Calculated properties

SnCoCa (P4/nmm) by r2SCAN meta-GGA => magnetic moment per atom 0.6 μB per atom
VWTe4 (Amm2) by HSE06 hybrid DFT => magnetic moment per atom 0.2 μB per atom
AlCoIrNb (F-43m) by r2SCAN meta-GGA => magnetic moment per atom 0.5 μB per atom
Sc2MnAuC (P4/mmm), at 6 GPa by GGA-PBEsol (remark: not the ground state) => magnetic moment per atom 0.0 μB per atom
MnCu2SiSe4 (I-42m), at the lattice parameters of Cu2CdSiSe4 by HSE06 hybrid DFT => magnetic moment per atom 0.6 μB per atom
Cu3Au-type Pt3V, -1% uniaxial deformation along [111] by r2SCAN+SOC (remark: doubtful) => magnetic moment per atom 0.3 μB per atom [lab value: unstrained Pt3V (Cu3Au type, Pm-3m): saturation moment per atom 0.0253 μB (atomically ordered)]
WDyO4 (Cmmm) by PBEsol+U => magnetic moment per atom 0.7 μB per atom
In3Co2Ni (P4/mmm) by r2SCAN meta-GGA => magnetic moment per atom 0.3 μB per atom
SnMnF6 (P-1) by r2SCAN+rVV10 (remark: not the ground state; doubtful: it relaxed to a cell whose proportions differ from the given one's by over 8%) => magnetic moment per atom 0.6 μB per atom
LiEu4Ba (P4/mmm) by GGA-PBEsol => magnetic moment per atom 5.1 μB per atom
AlFeMn2 (P4/mmm), at the lattice parameters of Mn2FeGa by GGA-PBEsol => magnetic moment per atom 1.4 μB per atom
FeLu2KSe6 (R-3) by SOGGA => magnetic moment per atom 0.3 μB per atom
Gd3MgO (Pm-3m) by r2SCAN meta-GGA (remark: not the ground state) => magnetic moment per atom 4.5 μB per atom
PdCoAs (F-43m), at the lattice parameters of RuPdAs by LDA (VWN) => magnetic moment per atom 0.0 μB per atom
thortveitite-type cobalt pyrophosphate by SCAN+rVV10 => magnetic moment per atom 0.5 μB per atom
Fe7ZnN2 (I4/mmm) by HSE06 hybrid DFT => magnetic moment per atom 1.9 μB per atom
Al3Co4Fe (P4/mmm) by r2SCAN meta-GGA => magnetic moment per atom 0.7 μB per atom
La2Co8AlGa (Immm) by GGA-PBEsol => magnetic moment per atom 0.7 μB per atom
orthorhombic copper germanate, -0.5% uniaxial deformation along [010] by r2SCAN meta-GGA (remark: not the ground state) => magnetic moment per atom 0.2 μB per atom
BaIrPdO6 (P312) by MS1 => magnetic moment per atom 0.3 μB per atom
Zn2CdCu3O6 (P3m1) by r2SCAN meta-GGA => magnetic moment per atom 0.2 μB per atom
InCuNi (Imma), at the lattice parameters of NiAuIn by GGA-PBEsol => magnetic moment per atom 0.0 μB per atom
In3Co3Pd2 (P-62m) by PBEsol+SOC => magnetic moment per atom 0.5 μB per atom
D022 VPd3 (I4/mmm), +3% shear strain between [100] and [001] by GAM => magnetic moment per atom 0.5 μB per atom